Computed values

Task: estimate the MACE-MPA-0 (machine-learned potential) result for ScTaPt4Ga2 (P-6m2, hexagonal).
Answer: volume 17.0 Å³ per atom

Task: estimate the mBEEF result for YNiAl2 (Cmcm, orthorhombic).
Answer: density of states within about 0.2 eV of the Fermi level 0.426 states/eV per atom